Calculated properties

[r2SCAN+rVV10] Na₂CeNp₂S₆ (C2/m, no. 12): electron effective mass along [100] = 1.0 m_0, m_e* along b = 1.1 m_0, effective mass of electrons along the ab-plane normal = 31 m_0
[r2SCAN+rVV10] C10H8N2O4 (C2/c): m_e* at 17° from the ab-plane normal = 8.9 m_0, m_e* along b = 20 m_0, electron effective mass m_e* at 17° from a = 30 m_0
[r2SCAN+U+rVV10] TlSnVI₆ (P312, no. 149): conduction-band effective mass parallel to the ab plane = 3.4 m_0, electron mass parallel to the c-axis = 10 m_0
[r2SCAN+rVV10] NaMg₄Bi₃ (R-3m, no. 166): conduction-band effective mass parallel to the ab plane = 0.070 m_0, electron mass parallel to the c-axis = 0.12 m_0
[r2SCAN+rVV10] terbium bromide (P6₃/mmc, no. 194): conduction-band effective mass parallel to the ab plane = 1.5 m_0, electron mass parallel to the c-axis = 0.39 m_0
[r2SCAN+rVV10] C₂₆H₁₆N₆ (P-1, no. 2): electron effective mass along [100] = 2.1 m_0, electron effective mass at 15° from the normal to the ac plane = 32 m_0
[r2SCAN+rVV10] C₄H₇N₇O₄ (P-1, no. 2): electron effective mass m_e* (11° off the b-axis) = 5.2 m_0, effective mass of conduction electrons along a direction inclined 6° to the reciprocal lattice vector a* = 6.0 m_0, effective mass m_n* for electrons 7° away from the c axis = 24 m_0
[r2SCAN meta-GGA] TlRe₆Se₈Cl₃ (P-1, no. 2): effective mass of conduction electrons along a direction inclined 11° to the reciprocal lattice vector a* = 4.1 m_0, effective mass m_n* for electrons 8° away from the c axis = 7.5 m_0, electron effective mass at 2° from the normal to the ac plane = 45 m_0
[r2SCAN meta-GGA] BaNd₂Ti₃O₁₀ (Cmcm, no. 63): electron effective mass along [100] = 0.44 m_0, electron mass parallel to the c-axis = 0.51 m_0
[r2SCAN meta-GGA] AgSn₂(PO₄)₃ (R-3c, no. 167): conduction-band effective mass parallel to the ab plane = 0.43 m_0, electron mass parallel to the c-axis = 0.42 m_0
[r2SCAN+rVV10] hafnium(IV) bromide (P2/c, no. 13): electron mass parallel to the c-axis = 1.6 m_0, m_e* (⊥ bc) = 3.8 m_0, m_e* along b = 7.9 m_0
[r2SCAN+rVV10] Ac4N2Te2Se (C2/m): m_e* along b = 0.34 m_0, effective mass m_n* for electrons 11° away from the c axis = 1.5 m_0, effective mass of conduction electrons along a direction inclined 11° to the reciprocal lattice vector a* = 7.1 m_0
[r2SCAN+rVV10] BiI2Br (C2/m): m_e* along b = 0.29 m_0, m_e* at 14° from [101] = 0.85 m_0, m_e* at 16° from [10−1] = 2.5 m_0
[r2SCAN+rVV10] C₂H₆Br₂SSe (P2₁/c, no. 14): effective mass m_n* for electrons 7° away from the c axis = 0.96 m_0, m_e* along b = 4.2 m_0, effective mass of conduction electrons along a direction inclined 7° to the reciprocal lattice vector a* = 8.8 m_0
[r2SCAN meta-GGA] yttrium oxytelluride (P6₃/mmc, no. 194): conduction-band effective mass parallel to the ab plane = 0.59 m_0, electron mass parallel to the c-axis = 0.75 m_0
[r2SCAN+rVV10] SrSn₂Te₃ (Immm, no. 71): m_e* along b = 0.051 m_0, electron effective mass along [100] = 0.74 m_0, electron mass parallel to the c-axis = 2.0 m_0